First-principles data

Formula  Case  Functional  Remark  Result
exchange reaction BBr<sub>3</sub>(g) + AlH<sub>3</sub>(g) → BHBr<sub>2</sub>(g) + AlH<sub>2</sub>Br(g)  -  r2SCAN-D4//ωB97X-D3(BJ)  not checked against measurements  heat of reaction ΔH at 298 K -100.0 kJ mol⁻¹
exchange reaction SiH<sub>3</sub>N(CH<sub>3</sub>)<sub>2</sub>(g) + SiCl<sub>4</sub>(g) → SiH<sub>2</sub>ClN(CH<sub>3</sub>)<sub>2</sub>(g) + SiHCl<sub>3</sub>(g)  -  PW6B95-D3(BJ)//ωB97X-D3(BJ)  not checked against measurements  heat of reaction ΔH at 298 K -27.1 kJ mol⁻¹
gas-phase reaction MoOF4 + SiH(OSiH3)3 → MoH(OSi(OSiH3)3)F4  second reactant: a molecular model of a hydride; surface modeled: silica  r2SCAN-D4//ωB97X-D3(BJ)  not checked against measurements  heat of reaction ΔH at 298 K -1.4 kJ mol⁻¹
gas-phase reaction RuCpEt(CO)2 + SiH4 → RuCpH(CO)2 + SiH3Et  -  ωB97M(2)//PBE0-D3(BJ)  not checked against measurements  heat of reaction at 298 K (ΔH, negative if exothermic) -55.8 kJ mol⁻¹
gas-phase reaction YH3 + NH3 → YH2(NH2) + H2  -  PBE0-D3(BJ)  not checked against measurements  heat of reaction at 298 K (ΔH, negative if exothermic) -110.3 kJ mol⁻¹; reaction entropy at a temperature of 298 K and a pressure of 1 bar -16 J/(mol K)
gas-phase reaction InMe2Cl + H2O → InMe2(OH) + HCl  -  ωB97M(2)//PBE0-D3(BJ)  not checked against measurements  heat of reaction at 298 K (ΔH, negative if exothermic) 90.7 kJ mol⁻¹
exchange reaction NbBr<sub>5</sub>(g) + Al(CH<sub>3</sub>)<sub>2</sub>Cl(g) → NbBr<sub>4</sub>Cl(g) + Al(CH<sub>3</sub>)<sub>2</sub>Br(g)  -  ωB97M-V//ωB97X-D3(BJ)  not checked against measurements  heat of reaction ΔH at 298 K -0.6 kJ mol⁻¹; free enthalpy of reaction Δ<sub>r</sub>G at 100 °C and 1 bar -3.0 kJ mol⁻¹; free enthalpy of reaction Δ<sub>r</sub>G at 200 °C and 1 bar -3.9 kJ mol⁻¹; free enthalpy of reaction Δ<sub>r</sub>G at 300 °C and 1 bar -4.7 kJ mol⁻¹; free enthalpy of reaction Δ<sub>r</sub>G at 400 °C and 1 bar -5.6 kJ mol⁻¹
the gas-phase ligand exchange SiH2Cl2 + Al(CH3)3 → SiHCl2CH3 + AlH(CH3)2  -  CCSD(T)//ωB97X-D3(BJ)  not checked against measurements  heat of reaction ΔH at 298 K -13.9 kJ mol⁻¹
gas-phase oxidative addition Ru(cymene) + SiH2Cl2 → RuH(SiHCl2)(cymene)  cymene: p-cymene  PBE0-D3(BJ)//ωB97X-D3(BJ) (ωB97X-V for some structures)  the same calculation in ωB97M-V missed its lab check on transition metals' reaction enthalpies  heat of reaction ΔH at 298 K -263.6 kJ mol⁻¹
gas-phase reaction Sc(Me-amd)3 → Sc(CH3NC(CH2)NCH3)(Me-amd) + HMe-amd  HMe-amd: N,N'-dimethylacetamidine, Me-amd: N,N'-dimethylacetamidinate  r2SCAN+rVV10//PBE0-D3(BJ)  not checked against measurements  ΔH<sub>rxn</sub> at 298 K 265.4 kJ mol⁻¹
gas-phase oxidative addition RhCp + CH3OH → RhH(CH3O)Cp  -  CCSD(T)//ωB97X-D3(BJ)  the same calculation in ωB97M-V missed its lab check on transition metals' reaction enthalpies  heat of reaction ΔH at 298 K -132.3 kJ mol⁻¹
gas-phase reaction AlMe2(NMe2) → AlHMe2 + MeN=CH2  -  PBE0-D3(BJ)  not checked against measurements  heat of reaction at 298 K (ΔH, negative if exothermic) 197.1 kJ mol⁻¹; reaction entropy at a temperature of 298 K and a pressure of 1 bar 172 J/(mol K)
gas-phase reaction Al(C2H5)2I → AlH(C2H5)I + C2H4  -  r2SCAN-D4//PBE0-D3(BJ)  the same calculation in ωB97M-V missed its lab check  ΔH<sub>rxn</sub> at 298 K 132.0 kJ mol⁻¹
gas-phase reaction Hf(NMe2)4 + H2O → Hf(NMe2)3(OH) + HNMe2  -  ωB97M(2)//PBE0-D3(BJ)  not checked against measurements  heat of reaction at 298 K (ΔH, negative if exothermic) -57.4 kJ mol⁻¹
the gas-phase reaction MoCpEt(CO)3 + NH3 → MoCp(NH2)(CO)3 + C2H6  -  PBE0-D3(BJ)  not checked against measurements  heat of reaction at 298 K (ΔH, negative if exothermic) -2.7 kJ mol⁻¹; reaction entropy at a temperature of 298 K and a pressure of 1 bar 9 J/(mol K)
gas-phase reaction SiH2F2 → SiF2 + H2  -  PBE0-D3(BJ)  not checked against measurements  ΔH<sub>rxn</sub> at 298 K 149.5 kJ mol⁻¹; entropy change on reaction at a temperature of 298 K and a pressure of 1 bar 125 J/(mol K)